DFT results

Calculations on CrAl₃ in No. 139 (+2% uniaxial strain along [001]) with DFT (PBEsol) (remark: not the ground state) yield a unit-cell parameter a of 3.775 Å, a lattice constant c of 16.27 Å, a volumetric mass density of 3.808 g/cm³, a mean nearest-neighbour distance of 2.670 Å, a min. Cr–1NN distance of 2.670 Å and a longest Cr–X distance (X = first-shell neighbor) of 2.781 Å. With DFT (PBEsol), we obtain for Cr₄InTe₈ in No. 216 (spins parallel) a unit-cell parameter a of 11.25 Å, a volumetric mass density of 6.272 g/cm³ and a mean nearest-neighbour distance of 2.695 Å. With r2SCAN meta-GGA, we obtain for Ti₂PtNiSi₂ in No. 160 (-1.2% uniaxial strain along [11-20]) a unit-cell parameter a of 4.040 Å, a lattice constant c of 19.88 Å, a volumetric mass density of 7.251 g/cm³, a mean nearest-neighbour distance of 2.420 Å, a min. Pt–1NN distance of 2.495 Å and a longest Pt–X distance (X = first-shell neighbor) of 2.555 Å. Calculations on CoPt₇ in No. 225 with DFT (PBEsol) yield a unit-cell parameter a of 7.756 Å, a volumetric mass density of 20.28 g/cm³, a mean nearest-neighbour distance of 2.742 Å, a min. Pt–1NN distance of 2.742 Å and a longest Pt–X distance (X = first-shell neighbor) of 2.742 Å.